First-principles data

| formula | case | functional | remark | result |
|---|---|---|---|---|
| InGaZnO4 quenched into the amorphous state at 270 K ps⁻¹ | O atom (bonded to 1 In, 1 Ga and 1 Zn; 2.62 Å from the defect) at an O vacancy (charge 0; the missing O was bonded to 2 In, 1 Ga and 1 Zn; nearest metals Ga at 1.6 Å, In at 1.9 Å, Zn at 2.0 Å, In at 2.3 Å and In at 3.6 Å) | HSE06 on r2SCAN geometries | such values missed their lab check; a learned potential made the glass | ¹⁷O quadrupole coupling C_Q (eQV_zz/h) 4.95 MHz |
| NH2/NH-terminated β-Si3N4(0001) (6.0 and 6.0 nm⁻², respectively) | reaction N-H* + SiH3(NMe2) → N-SiH3* + HNMe2 (first ligand exchange), 1.50 nm² cell | transition-state theory on rev-vdW-DF2//r2SCAN+rVV10 | r2SCAN+rVV10 missed its lab check on barriers | common logarithm of the reaction rate in s⁻¹ per open site under 1 Torr of reactant gas at 100 °C -9.3; common logarithm of the reaction rate in s⁻¹ per open site under 1 Torr of reactant gas at 200 °C -7.3; common logarithm of the reaction rate in s⁻¹ per open site under 1 Torr of reactant gas at 300 °C -5.9; common logarithm of the reaction rate in s⁻¹ per open site under 1 Torr of reactant gas at 400 °C -5.0; log10 surface reaction rate constant (s⁻¹, from the adsorbed state, 100 °C) -1.6; log10 surface reaction rate constant (s⁻¹, from the adsorbed state, 200 °C) 1.2 |